Simulation summary

Q: What does r2SCAN meta-GGA give for BaMg3Zn2 (10-11) [No. 191]?
A: The work function is 3.43 eV.

Q: What does r2SCAN+rVV10 give for the (11-20) surface of Cs2Au3Br [P-3m1]?
A: The work function is 2.98 eV.

Task: estimate the r2SCAN meta-GGA result for Pt2B (10-13) [No. 194].
Answer: work function 5.21 eV

Q: What does r2SCAN meta-GGA give for Dy2PbN (10-12) [No. 194]?
A: The work function is 3.13 eV.

Q: What does r2SCAN meta-GGA give for ordered Ba0.5Ca0.5Ag2 (10-13) [No. 191]?
A: The work function is 2.64 eV.

Q: What does r2SCAN meta-GGA give for the (110) surface of TiTaCN [P4/mmm]?
A: The work function is 3.38 eV.

Q: What does r2SCAN meta-GGA give for Pt3Al4Si4 (010) [No. 72]?
A: The work function is 4.46 eV.

Q: What does r2SCAN meta-GGA give for ScNi (111) [No. 221] (NM calculation)?
A: The work function is 3.31 eV.

Task: estimate the r2SCAN meta-GGA result for V3B7 (20-21) [No. 175].
Answer: work function 4.81 eV

Task: estimate the r2SCAN meta-GGA result for PdAgAu2 (111) [No. 123].
Answer: work function 4.94 eV

Q: What does r2SCAN meta-GGA give for SrCuB3As (001) [No. 139]?
A: The work function is 3.91 eV.

Q: What does DFT (PBEsol) give for PdHgAs (112) [No. 139]?
A: The work function is 4.81 eV.

Q: What does r2SCAN meta-GGA give for hexagonal PtPb (20-21)?
A: The work function is 4.24 eV.

Q: What does r2SCAN meta-GGA give for La3Ag (102) [No. 123]?
A: The work function is 2.99 eV.

Task: estimate the r2SCAN meta-GGA result for the (100) surface of Co3Ge4Si3 [Im-3m] (no spin).
Answer: work function 4.81 eV

Task: estimate the r2SCAN+rVV10 result for Zr2Co2SnTe (11-20) [No. 160] (NM calculation).
Answer: work function 3.98 eV

Task: estimate the r2SCAN meta-GGA result for AuIr3O8 (201) [No. 65].
Answer: work function 6.38 eV

Q: What does r2SCAN meta-GGA give for TiNiCu2 (112) [No. 139] (NM calculation)?
A: The work function is 4.74 eV.

Task: estimate the r2SCAN meta-GGA result for the (201) surface of rutile CrO2 [P42/mnm].
Answer: work function 6.32 eV

Q: What does r2SCAN meta-GGA give for Ti4N5 (001) [No. 87]?
A: The work function is 3.85 eV.

Q: What does r2SCAN meta-GGA give for V2BeSi3 (011) [No. 20]?
A: The work function is 4.88 eV.

Task: estimate the r2SCAN+rVV10 result for Mo2Tc (02-21) [No. 164].
Answer: work function 3.94 eV

Q: What does r2SCAN meta-GGA give for the (110) surface of AlTi3Nb2N3 [P4/mmm]?
A: The work function is 3.31 eV.

Q: What does r2SCAN meta-GGA give for NiGe4As2 (210) [No. 62] (NM calculation)?
A: The work function is 4.68 eV.